Crystal  Space group  System  Method  Remark  Result
rhombohedral indium gallium aluminum oxide In₂GaAlO₆  R3  -0.75% (112̄0) biaxial strain  SevenNet-l3i5 (machine-learned potential)  -  energy difference ΔE with respect to the unstrained lattice 1.089 meV per atom; avg. in-plane stress (+ = tension) -2.136 GPa
trigonal SnSiGe₂  P3m1  +1.5% [112̄0] uniaxial strain  PET-OMat-S (machine-learned potential)  -  energy difference ΔE with respect to the unstrained lattice 1.495 meV per atom; uniaxial stress (tension positive) 1.286 GPa
rhombohedral HgCdSSe  R3m  -1.5% (0001) biaxial strain  Stillinger-Weber (force field)  -  energy difference ΔE with respect to the unstrained lattice 4.371 meV per atom; avg. in-plane stress (+ = tension) -1.799 GPa
trigonal Al₆P₅As  P3m1  +2% (0001) biaxial strain  LDA  -  energy difference ΔE with respect to the unstrained lattice 9.406 meV per atom; avg. in-plane stress (+ = tension) 3.600 GPa
tetragonal AgO₄I  I4̄2m  +1% (001) biaxial strain  MACE-MPA-0+D3(BJ) (machine-learned potential)  -  energy difference ΔE with respect to the unstrained lattice 0.396 meV per atom; avg. in-plane stress (+ = tension) 0.408 GPa
monoclinic lithium indium vanadium oxide Li₄InVO₆  Cm  under biaxial strain of +1% in the (001) plane, other dimensions fixed  PBEsol  -  energy difference ΔE with respect to the unstrained lattice 0.666 meV per atom; avg. in-plane stress (+ = tension) 1.316 GPa
β-NaS  P63/mmc  +1% uniaxial strain along [0001], other dimensions held  PBE  -  energy difference ΔE with respect to the unstrained lattice 0.201 meV per atom; uniaxial stress (tension positive) 0.460 GPa
monoclinic Co₂LiS₂O₂  Cm  +0.8% (001) biaxial strain  PBEsol  -  energy difference ΔE with respect to the unstrained lattice 0.576 meV per atom; avg. in-plane stress (+ = tension) 1.207 GPa
PtNiCu2Al4  Pmmm  +2% biaxial strain in the (001) plane, other dimensions held  MACE-MPA-0 (machine-learned potential)  doubtful: it relaxed to a cell whose proportions differ from the given one's by over 8%  energy difference ΔE with respect to the unstrained lattice 9.374 meV per atom; avg. in-plane stress (+ = tension) 5.345 GPa
rhombohedral SnGeSi₈  R3m  +1.5% (0001) biaxial strain  PET-OMAD-S (machine-learned potential)  -  energy difference ΔE with respect to the unstrained lattice 4.941 meV per atom; avg. in-plane stress (+ = tension) 2.395 GPa
monoclinic hafnium tin sulfide HfSn₃S₈  P2/m  -0.5% (001) biaxial strain  PBE+D3(BJ)  -  energy difference ΔE with respect to the unstrained lattice 0.571 meV per atom; avg. in-plane stress (+ = tension) -0.760 GPa
rhombohedral gallium indium phosphide GaIn₆P₇  R3m  under biaxial strain of -2.4% in the (0001) plane, other dimensions fixed  GFN1-xTB (tight binding)  -  energy difference ΔE with respect to the unstrained lattice 15.64 meV per atom; avg. in-plane stress (+ = tension) -4.237 GPa
Mg3N2O8  P21/c  -2% uniaxial strain along [001]  PET-OMAD-S (machine-learned potential)  -  energy difference ΔE with respect to the unstrained lattice 1.381 meV per atom; uniaxial stress (tension positive) -2.099 GPa
Li2MnV3O8  P63mc  +3% shear strain between [1-100] and [0001]  MACE-MPA-0 (machine-learned potential)  -  energy difference ΔE with respect to the unstrained lattice 0.736 meV per atom; τ_shear 0.728 GPa
AlI3  -  sheet, +2% biaxial strain in its plane  PBE  -  energy difference ΔE with respect to the unstrained lattice 4.276 meV per atom; mean in-plane 2D stress (positive = tensile) 0.642 N/m
zinc-blende ZnS  F4̄3m  -1.5% (001) biaxial strain  PBEsol  -  energy difference ΔE with respect to the unstrained lattice 2.559 meV per atom; avg. in-plane stress (+ = tension) -1.441 GPa